First-principles data

1. lacunar spinel GaMo₄Se₈: GGA-PBEsol density of states within about 0.4 eV of the Fermi level 0.551 states/eV per atom, spin polarisation near the Fermi level -8.19 %, largest spin moment on one atom 0.151 μB
2. B20 NiSi, Sn(Ni) center, on 1 of 16 sublattice sites: r²SCAN density of states within about 0.4 eV of the Fermi level 0.335 states/eV per atom
3. Nb₂TaZr (P4/mmm, no. 123): r2SCAN+D3(BJ) density of states within about 0.4 eV of the Fermi level 1.401 states/eV per atom
4. SbSnTe₃ (P2₁/m, no. 11), Si(Sb) center, on 1 of 8 sublattice sites: r2SCAN+rVV10 density of states within about 0.4 eV of the Fermi level 0.397 states/eV per atom
5. Cu₂GaMnSe₄ (I4̄2m, no. 121), V(Mn)⁰ center, simulation box of 32 atoms: GGA-PBEsol density of states within about 0.4 eV of the Fermi level 0.497 states/eV per atom, spin polarisation near the Fermi level 33.04 %, net spin moment of the cell 10.27 μB, largest spin moment on one atom 3.827 μB
6. Al₅Rh₂ (P6₃/mmc, no. 194), Sn(Al) center (next to 8 Al and 4 Rh), on 1 of 20 sublattice sites: GGA-PBEsol density of states within about 0.4 eV of the Fermi level 0.222 states/eV per atom
7. Mn6GeSi (Pm-3): r²SCAN (remark: doubtful: the run may have ended in a false, metastable or unconverged electronic or spin state) density of states within about 0.4 eV of the Fermi level 0.964 states/eV per atom, spin polarisation near the Fermi level 42.04 %, largest spin moment on one atom 1.846 μB
8. MoNiP (P6̄2m, no. 189): HSE06 density of states within about 0.4 eV of the Fermi level 0.477 states/eV per atom
9. Pd₃Si₄Sr₂Zn (P4̄m2, no. 115), As(Si) center (site 2 of 3), As doping level: 5%: r²SCAN density of states within about 0.4 eV of the Fermi level 0.384 states/eV per atom
10. AlC₂Nb₄Zn (P6̄m2, no. 187), Ta(Nb) center (site 1 of 2), on 1 of 16 sublattice sites: r²SCAN density of states within about 0.4 eV of the Fermi level 0.425 states/eV per atom
11. CNO₂Y₄ (I4/mmm, no. 139), V(C)⁰ center, simulation box of 32 atoms: GGA-PBEsol density of states within about 0.4 eV of the Fermi level 0.234 states/eV per atom
12. CaPdGa11 (P-1), neutral Ga vacancy (10-fold site), 26-atom cell: r2SCAN+SOC density of states within about 0.4 eV of the Fermi level 0.328 states/eV per atom
13. Ba2Sr3Ga5Sn (P-6m2): r2SCAN+SOC (remark: doubtful) density of states within about 0.4 eV of the Fermi level 0.280 states/eV per atom
14. GaY₄Zn₃ (R3̄m, no. 166), V(Y)⁰ center (next to 3 Ga and 5 Zn), simulation box of 32 atoms: GGA-PBEsol density of states within about 0.4 eV of the Fermi level 0.835 states/eV per atom
15. Hf₂Pt₂Se₃Te₅ (Cm, no. 8): HSE06 density of states within about 0.4 eV of the Fermi level 0.113 states/eV per atom
16. Cu3SbSe4 (I-42m), Si substituting for Cu (site 2 of 2), 1 in 24: SG4 density of states within about 0.4 eV of the Fermi level 0.409 states/eV per atom